{"formula": "dhcp aluminum", "case": "neutral H_i defect, supercell size: 48 atoms", "xc": "DFT-r2SCAN", "largest shift of a host atom [Å]": 0.151}
{"formula": "1T-titanium diselenide", "case": "neutral Li_i defect, supercell size: 27 atoms", "xc": "PBE+D3(BJ)", "largest shift of a host atom [Å]": 0.065}
{"formula": "TiSn2Se6", "sg": "R-3", "case": "neutral Li interstitial, 36-atom cell", "xc": "PBE+D3(BJ)", "largest shift of a host atom [Å]": 0.283}
{"formula": "Cs2NaBiF6", "sg": "P4/mmm, no. 123", "case": "neutral V_F defect (6-fold site), supercell size: 30 atoms", "xc": "DFT-PBEsol", "largest shift of a host atom [Å]": 0.461}
{"formula": "SnSi4Ge5", "sg": "Cm", "case": "neutral Ge interstitial, 30-atom cell", "xc": "DFT (LDA)", "largest shift of a host atom [Å]": 1.431}
{"formula": "ReNCl4 (rhenium nitride tetrachloride)", "sg": "I4, no. 79", "case": "neutral O_i defect, supercell size: 24 atoms", "xc": "rev-vdW-DF2", "largest shift of a host atom [Å]": 1.028}
{"formula": "B6PN5", "sg": "P31m", "case": "neutral O interstitial, 36-atom cell", "xc": "DFT-PBEsol", "largest shift of a host atom [Å]": 0.597}
{"formula": "Ga2AlAs2Sb", "sg": "P3m1", "case": "neutral Sb interstitial, 24-atom cell", "xc": "DFT-PBE", "largest shift of a host atom [Å]": 2.413}
{"formula": "t-selenium", "case": "neutral O_i defect, supercell size: 27 atoms", "xc": "DFT-PBE", "largest shift of a host atom [Å]": 0.462}
{"formula": "ordered Sc0.8In0.2N", "sg": "R-3m, no. 166", "case": "neutral F_i defect, supercell size: 30 atoms", "xc": "DFT-PBEsol", "largest shift of a host atom [Å]": 0.323}
{"formula": "ordered Ta0.25Nb0.75N", "sg": "Pmm2, no. 25", "case": "neutral N_i defect, supercell size: 32 atoms", "xc": "DFT (LDA)", "largest shift of a host atom [Å]": 0.676}
{"formula": "ordered Mg0.75Zn0.25O", "sg": "Pmm2, no. 25", "case": "neutral Cu_i defect, biaxially strained by +0.75% in the (010) plane ({0001} in hexagonal notation), cell of 32 atoms", "xc": "DFT-PBEsol", "largest shift of a host atom [Å]": 0.281}
{"formula": "löllingite (iron diarsenide)", "case": "neutral Ar_i defect, supercell size: 24 atoms", "xc": "DFT-PBEsol", "largest shift of a host atom [Å]": 1.503}
{"formula": "Ba2LaTaO6", "sg": "Pm, no. 6", "case": "neutral Ta_i defect, supercell size: 30 atoms", "xc": "DFT-r2SCAN", "largest shift of a host atom [Å]": 1.152}
{"formula": "Sn3GeSi2N8", "sg": "Pm, no. 6", "case": "neutral V_N defect (site 4 of 8), supercell size: 28 atoms", "xc": "DFT-PBE", "largest shift of a host atom [Å]": 0.945}
{"formula": "trigonal Te", "sg": "P3221", "case": "neutral H interstitial, under +1.6% of biaxial strain in the (0001) plane, 27-atom cell", "xc": "rev-vdW-DF2", "largest shift of a host atom [Å]": 0.454}